Calculated properties

| compound | space group | case | functional | GH [GPa] | Young's modulus E in the Hill approximation [GPa] | ν (Hill average) | vL (polycrystal) [km s⁻¹] | polycrystalline transverse sound velocity [km s⁻¹] | θD from the mean sound velocity [K] |
|---|---|---|---|---|---|---|---|---|---|
| Ti4CoCuAl4 | P4mm | 2 + 2 superlattice | MACE-MPA-0 (machine-learned potential) | 69.57 | 178.1 | 0.280 | 6.964 | 3.852 | 518.8 |